Computed values

β-ZrF₄(100) with one added ZrF₄ unit, reaction Zr* + 4 F* + 2 HBr(g) → ZrF2Br2(g) + 2 HF(g) at the added Zr atom (originally bonded to 6 F), cell area 1.54 nm² by ωB97M-V//r2SCAN+rVV10 (remark: r2SCAN+rVV10 missed its lab check on which materials etch) => overall reaction energy per atom removed 2.47 eV
reaction Al(C2H5)2(acac)* → Al(C2H5)2* + acac* on Al/Cu-terminated η2-CuAl(001) (axes b < c < a), acac: acetylacetonate by harmonic transition-state theory on rev-vdW-DF2 (remark: this method missed its lab check on barriers; no saddle, and the path may rise further) => log10 of the forward rate constant in s⁻¹ (200 °C) -0.4, log10 of the forward rate constant in s⁻¹ (300 °C) 2.2, log10 of the forward rate constant in s⁻¹ (400 °C) 4.0, log10 of the backward rate constant in s⁻¹ (300 °C, per site at unit coverages) 7.1, log10 of the reaction probability per collision from the gas (300 °C) 0.0